First-principles data

formula  symmetry  theory  Drude plasma energy ħΩ_p [eV]  square root of the mean-square Fermi velocity [×10⁵ m/s]  ρλ [×10⁻¹⁶ Ω m²]  minimum plasma energy ħω_p [eV]  max. plasma freq. [eV]  ρλ along the most favorable axis [×10⁻¹⁶ Ω m²]
tetragonal Fe₇SnN₂  P4/mmm, No. 123  r²SCAN  2.33  2.30  23.3  1.77  2.56  19.6
Sr2Pd6SiB  R-3m  r²SCAN  3.33  4.54  22.4  3.16  3.65  19.8
monoclinic Ca₃U₂PuN₆  C2/m, No. 12  r²SCAN  1.24  1.55  57.9  1.02  1.35  40.5
rhombohedral YRu₂RhGa₄  R3̄m, No. 166  r²SCAN  3.86  4.70  17.4  1.71  4.58  13.0
tetragonal Sc₂Bi  I4/mmm, No. 139  r²SCAN  2.51  2.95  24.2  2.24  2.64  22.5
tetragonal La₂RuIrB₂N₂  P4̄m2, No. 115  r²SCAN  4.06  5.32  16.7  2.05  4.76  12.2
tetragonal HfPt₆Cu  P4/mmm, No. 123  r²SCAN  5.10  4.08  8.44  4.55  5.36  7.74
monoclinic La₂PtAgZn  P2₁/m, No. 11  r²SCAN  2.68  3.09  22.8  2.07  3.28  16.2
orthorhombic Hf₆NbRh₅  Immm, No. 71  r²SCAN  3.72  3.66  14.1  3.23  4.37  11.2
tetragonal Sc₃Pd₁₂Sb  P4/mmm, No. 123  r²SCAN  3.12  3.98  23.5  2.55  3.37  21.1
tetragonal Y₂Rh₅AgGe₂  P4/mbm, No. 127  r²SCAN  3.40  4.10  19.6  2.78  4.37  12.3
tetragonal CeRu₂Ge₂  I4/mmm, No. 139  r²SCAN  3.35  3.75  18.0  2.49  4.61  9.66
tetragonal Ba₂Pt₄Bi₃Sb  P4̄m2, No. 115  r²SCAN+rVV10  3.65  4.91  21.0  1.88  4.27  15.5
Ta6W  C2/m  r²SCAN  6.72  5.41  6.16  5.67  7.85  4.41
orthorhombic Ti₂VPt  Ama2, No. 40  r²SCAN  2.32  1.99  19.7  1.97  2.84  13.7
monoclinic BaAu₂BiAs  P2₁/m, No. 11  r²SCAN+rVV10  3.84  7.67  27.2  2.02  4.62  18.3
Sr3Ag2Ga7  R-3m  r²SCAN  5.15  7.56  15.0  4.27  5.54  13.4
Ni3In4  C2/m  r²SCAN  5.41  6.43  11.3  4.64  6.31  8.83
tetragonal CuAg₅  P4/mmm, No. 123  r²SCAN  8.53  13.2  9.24  8.28  9.00  8.84
tetragonal Sr₂Rh₄PtSn₃  P4̄m2, No. 115  r²SCAN  2.76  4.32  30.0  2.67  2.80  29.8
monoclinic Sr₂N₂F  C2/c, No. 15  r²SCAN  0.48  1.35  312  0.21  0.68  166
monoclinic Y₂Ta₃Ge₄  P2₁/c, No. 14  r²SCAN  2.60  3.40  25.8  2.40  2.84  21.5
tetragonal YIrCuGe₂  I4̄m2, No. 119  r²SCAN  4.49  4.25  12.8  3.84  5.55  8.82
orthorhombic Y₄Pd₃Ag  Pmm2, No. 25  r²SCAN  4.16  4.85  14.9  3.14  4.99  10.8
Ba8Pd3Pt  R-3m  r²SCAN+rVV10  2.36  4.69  42.5  2.33  2.37  42.0
orthorhombic Y₃NS₂  Immm, No. 71  r²SCAN  5.02  7.31  14.8  3.96  5.82  12.0
Ti2Nb4C3Sb3  C2/c  r²SCAN  3.56  4.96  20.9  3.42  3.74  19.4
rhombohedral Sc₄Co₂Ir  R3̄m, No. 166  r²SCAN  2.10  2.95  36.0  2.06  2.12  35.0
monoclinic YMgRhSi₂  C2/m, No. 12  r²SCAN  3.00  3.83  24.6  1.83  3.47  17.7
Pr2Fe17C3  R-3m  r²SCAN  2.12  2.23  26.7  2.00  2.33  23.1
triclinic CuAuSn₃  P1̄, No. 2  r²SCAN  6.73  9.54  10.9  5.95  7.19  9.80
tetragonal Sc₂CoIn₈  P4/mmm, No. 123  r²SCAN  4.24  6.24  18.5  3.03  4.73  15.5